With LAK, we obtain for the (001) surface of monoclinic MgWO4 (film thickness 9.9 Å) an E_vac − E_VBM of 7.58 eV.

With HISS, we obtain for a sheet of HfTiPt2Se8 in C2 (2 ML) (remark: doubtful: the cells may differ in a second way, such as a distortion that only some of them made, so their differences needn't come from the stated change) an E_vac − E_VBM of 6.16 eV.

With PBEsol, we obtain for the (100) surface of Cs2PtF4Cl2 in I4/mmm (film thickness 3.5 Å) an E_vac − E_VBM of 6.39 eV.

With r2SCAN+D3(BJ)-ATM, we obtain for the (100) surface of In3NSb2 in I-4m2 (6.3 Å film) an E_vac − E_VBM of 4.51 eV.

With HISS, we obtain for a neutral missing Y atom in a sheet of YHBrI (periodic cell with 36 atoms) (remark: doubtful) an E_vac − E_VBM of 6.69 eV.

With r²SCAN, we obtain for the (110) surface of Ga2PBi in I-42d (film thickness 10.4 Å) an E_vac − E_VBM of 4.78 eV.

With LDA, we obtain for a neutral missing Te atom in a sheet of ZrTeS4 (periodic cell with 36 atoms) an E_vac − E_VBM of 6.73 eV.

Calculations on the (010) surface of Te in P212121 (8.5 Å film) with r²SCAN yield an E_vac − E_VBM of 4.86 eV. When Te (P3121) is measured, the ionisation energy is 4.9 eV (photoemission threshold).

With r²SCAN, we obtain for the (10-11) surface of BaMg2P2O8 in P-3 (film thickness 4.0 Å) an E_vac − E_VBM of 6.66 eV.

Calculations on the (010) surface of PdSnS in Pca21 (film thickness 18.3 Å) with HISS (remark: doubtful: the k-points may have missed a band edge, or a crossing of bands) yield an E_vac − E_VBM of 4.07 eV.

With HISS, we obtain for a sheet of YBiO2I2 (remark: doubtful) an E_vac − E_VBM of 7.18 eV.

With rVV10, we obtain for a sheet of Ti2Pt3Se10 in C2/m (1-layer-thick film) an E_vac − E_VBM of 5.27 eV.

With HISS, we obtain for the (11-20) surface of NaYTl2Cl6 in R-3 (film thickness 11.3 Å) an E_vac − E_VBM of 7.94 eV.

Calculations on the (001) surface of LiBeN in P21/c (9.4 Å film) with PBEsol yield an E_vac − E_VBM of 5.11 eV.

With PBEsol, we obtain for the (100) surface of LiAg3Cl4 in I-42m (film thickness 8.7 Å) an E_vac − E_VBM of 7.01 eV.

With r²SCAN, we obtain for a sheet of MgCd2Cl6 an E_vac − E_VBM of 8.34 eV.

Calculations on Ge substituting for I (site 2 of 2) in a sheet of LiInI4O12 (1 in 8) with PBEsol+U (remark: doubtful) yield an E_vac − E_VBM of 6.86 eV.

With LDA, we obtain for a (001) film of InI2 (~11 Å thick, outermost I replaced by Cl) an E_vac − E_VBM of 6.18 eV.

With HISS, we obtain for the (110) surface of KO in Cmce (film thickness 4.8 Å) an E_vac − E_VBM of 3.59 eV.

Calculations on the (001) surface of VAlF5 in Immm (3.8 Å film) with r²SCAN yield an E_vac − E_VBM of 7.74 eV.

Calculations on the (100) surface of LuScO3 in Pnma (11.3 Å film) with PBEsol yield an E_vac − E_VBM of 5.92 eV.

Calculations on the (100) surface of LaInOSe2 in P4/nmm (8.2 Å film) with PBEsol yield an E_vac − E_VBM of 4.61 eV.

Calculations on a neutral missing S atom (site 1 of 2) in a sheet of HfTiSnS6 (periodic cell with 36 atoms) with HSE06 yield an E_vac − E_VBM of 6.50 eV.

With HISS, we obtain for the (110) surface of Na5Cl4Br in C2/m (film thickness 3.8 Å) an E_vac − E_VBM of 7.88 eV.